1. NaAlSTe [I212121]: GGA-PBEsol low-frequency dielectric constant 9.1
2. 2H-YCuO$_2$, +3.6% shear strain between [11-20] and [1-100]: GGA-PBEsol low-frequency dielectric constant 11.1
3. Zn$_2$GaPN$_4$ [I$\bar{4}$]: r2SCAN+D4 low-frequency dielectric constant 9.8
4. TlPF$_4$ [C2]: GGA-PBEsol low-frequency dielectric constant 18.0
5. ordered K$_{0.5}$Rb$_{0.5}$TlO [Cm]: GGA-PBEsol low-frequency dielectric constant 10.3
6. MgLuNO [Pmc21], on the lattice of MgLaNO: r2SCAN+D3(BJ)-ATM low-frequency dielectric constant 10.9
7. LiYS$_2$ [I4$_1$/amd]: r2SCAN meta-GGA low-frequency dielectric constant 22.2
8. ZnAl2O4 spinel [Fd-3m], -1.5% uniaxial strain along [111]: r2SCAN meta-GGA low-frequency dielectric constant 8.5 [experiment: unstrained ZnAl2O4 (spinel, Fd-3m): static permittivity 8.71 (ceramic, microwave frequency, spark plasma sintered)]